Simulation summary

La4Pd12Ga (Im-3m, #229) by DFT-r2SCAN → average atomic basin volume of lanthanum from Bader analysis 19.1 Å3, average atomic basin volume of palladium from Bader analysis 19.1 Å3, average atomic basin volume of gallium from Bader analysis 13.1 Å3
SrCu4Bi (F-43m) by DFT-r2SCAN → average atomic basin volume of strontium from Bader analysis 16.5 Å3, average atomic basin volume of copper from Bader analysis 15.7 Å3, average atomic basin volume of bismuth from Bader analysis 27.2 Å3
BaCuP (P63/mmc) by DFT-r2SCAN → average atomic basin volume of barium from Bader analysis 25.9 Å3, average atomic basin volume of copper from Bader analysis 17.2 Å3, average atomic basin volume of phosphorus from Bader analysis 26.7 Å3
Ta4MoRh (P4/mmm, #123) by DFT-r2SCAN → average atomic basin volume of tantalum from Bader analysis 16.1 Å3, average atomic basin volume of molybdenum from Bader analysis 17.5 Å3, average atomic basin volume of rhodium from Bader analysis 18.9 Å3
LiPuVF6 (P-31c, #163) by r2SCAN+U → average atomic basin volume of lithium from Bader analysis 2.9 Å3, average atomic basin volume of plutonium from Bader analysis 19.2 Å3, average atomic basin volume of vanadium from Bader analysis 10.1 Å3, average atomic basin volume of fluorine from Bader analysis 14.8 Å3
La2Pd4GeSi3 (P-4m2, #115) by DFT-r2SCAN → average atomic basin volume of lanthanum from Bader analysis 20.9 Å3, average atomic basin volume of palladium from Bader analysis 20.1 Å3, average atomic basin volume of germanium from Bader analysis 16.7 Å3, average atomic basin volume of silicon from Bader analysis 16.0 Å3
CrPS3 (Pnma, #62) by r2SCAN+rVV10 → average atomic basin volume of chromium from Bader analysis 9.3 Å3, average atomic basin volume of phosphorus from Bader analysis 18.2 Å3, average atomic basin volume of sulfur from Bader analysis 23.4 Å3
Gd3SbO7 (Cmcm, #63) by DFT-r2SCAN → average atomic basin volume of gadolinium from Bader analysis 14.5 Å3, average atomic basin volume of antimony from Bader analysis 9.0 Å3, average atomic basin volume of oxygen from Bader analysis 14.0 Å3
Bi2WO6 (P42/mnm, #136) by DFT-r2SCAN → average atomic basin volume of bismuth from Bader analysis 18.0 Å3, average atomic basin volume of tungsten from Bader analysis 8.9 Å3, average atomic basin volume of oxygen from Bader analysis 14.4 Å3
SrAs2O6 (P-31m, #162) by DFT-r2SCAN → average atomic basin volume of strontium from Bader analysis 17.4 Å3, average atomic basin volume of arsenic from Bader analysis 5.9 Å3, average atomic basin volume of oxygen from Bader analysis 13.8 Å3
AcPdSb (P63/mmc, #194) by r2SCAN+rVV10 → average atomic basin volume of actinium from Bader analysis 25.7 Å3, average atomic basin volume of palladium from Bader analysis 24.5 Å3, average atomic basin volume of antimony from Bader analysis 31.1 Å3
C3H10CdCl3N (Pnma) by r2SCAN+rVV10 → average atomic basin volume of nitrogen from Bader analysis 9.0 Å3, average atomic basin volume of hydrogen from Bader analysis 5.7 Å3, average atomic basin volume of cadmium from Bader analysis 15.8 Å3, average atomic basin volume of carbon from Bader analysis 9.6 Å3, average atomic basin volume of chlorine from Bader analysis 31.2 Å3